Computed values

At the RPBE level, Cl diffusion along the [1$\bar{1}$00] symmetric tilt boundary with a (11$\bar{2}$1) boundary plane in hcp Ru (remark: the same calculation in r2SCAN missed its lab check) shows a segregation energy referenced to the solute's lowest-energy site in bulk Ru (negative values favor segregation) of -1.00 eV.